DFT results

wurtzite-stannite Cu2HgGeS4 in Pmn21 by HSE06 → theoretical band-gap energy 1.29 eV [experiment: band gap 1.6 eV (high-temperature orthorhombic)]
C6Cl2N2S4 in P21/c, no. 14, +2.4% biaxial strain in the (001) plane by rVV10 → theoretical band-gap energy 0.81 eV
HfZr2SiC4 in P3m1 by MN12-SX → theoretical band-gap energy 1.92 eV
Mo5Cr in C2/m by rVV10 → theoretical band-gap energy 0.00 eV
In7P4As3 in R3m, no. 160, R3m order with 43% unlike pairs by HSE06 → theoretical band-gap energy 0.92 eV
VCu7 in Fm-3m, no. 225 by MVS → theoretical band-gap energy 0.00 eV
CoPtAuAgSn4 in Cm, no. 8 by HSE06 → theoretical band-gap energy 0.00 eV
Nb2Mn3Pt in P63/mmc, no. 194 by PBEsol → theoretical band-gap energy 0.00 eV
C8H6Br4 in P-1, no. 2, at 2 GPa by DD-RSH-CAM+SOC → theoretical band-gap energy 5.16 eV
W4ReMo3Sn4 in Amm2, no. 38, -0.75% biaxial strain in the (100) plane by r2SCAN+SOC → theoretical band-gap energy 0.00 eV
Na5NpO6 in C2/m, no. 12, +1.5% biaxial strain in the (100) plane by HSE06 → theoretical band-gap energy 3.28 eV
Ba5As2OTe in P4/mmm, no. 123 by LAK → theoretical band-gap energy 0.94 eV
Hg4Se3S in Cc by r2SCAN+D3(BJ) → theoretical band-gap energy 1.39 eV
TaCo2B in P21/c by HSE06 → theoretical band-gap energy 0.00 eV
zinc indium selenide in P-42m, no. 111 by LDA → theoretical band-gap energy 0.77 eV [experiment: ZnIn2Se4 (defect chalcopyrite, I-4): band gap 1.82 eV (photoelectric)]
Sc2Al3SiGe in P-1, +3% biaxial strain in the (001) plane by HSE06 → theoretical band-gap energy 0.00 eV
Fe4PtPd in F-43m, +1% uniaxial strain along [001] by PBEsol → theoretical band-gap energy 0.00 eV
Ta3Ru in P4/mmm, no. 123, +1.5% biaxial strain in the (001) plane by HSE06 → theoretical band-gap energy 0.00 eV
CaSrO4 in C2/m, no. 12, at 12 GPa by M11 → theoretical band-gap energy 10.02 eV
Zr3Bi2Sb in Cmcm, no. 63 by HSEsol → theoretical band-gap energy 0.00 eV
In2SnGeTe4 in P2/m, no. 10 by SOGGA → theoretical band-gap energy 0.00 eV
Mg2Pb2ZnSe5 in Imm2, no. 44 by HSE06 → theoretical band-gap energy 1.84 eV
CuGa4MnSe8 in R3m, no. 160, +4.5% biaxial strain in the (0001) plane by HSE06 → theoretical band-gap energy 0.00 eV
SrMnIn3 in Pm-3m, -1% uniaxial strain along [001] by HSE06 → theoretical band-gap energy 0.00 eV
Ti4Mn2Rh4Au2Al3Ga in Fmm2, +3% uniaxial strain along [010] by HSEsol → theoretical band-gap energy 0.00 eV
HfIrSi5 in P4/mmm, no. 123, on the lattice of HfIrGa5 by HSE06 → theoretical band-gap energy 0.00 eV
antimony oxybromide in P4/nmm, no. 129 by HSE06+D3 → theoretical band-gap energy 2.39 eV
CuHg2AlSe4 in I-42m, no. 121 by B3PW91 → theoretical band-gap energy 1.11 eV
C14H12O8S4 in P-1, no. 2, +2% biaxial strain in the (001) plane, other dimensions held by HSE06+D3 → theoretical band-gap energy 1.83 eV
Na2Ga2SeTe3 in Fmm2 by HSE06 → theoretical band-gap energy 1.14 eV
Cd3SbBr3 in Pm by M06-HF → theoretical band-gap energy 6.00 eV
Lu2AsTe in P63/mmc, no. 194, on the lattice of Sc2AsTe by HSE06 → theoretical band-gap energy 0.00 eV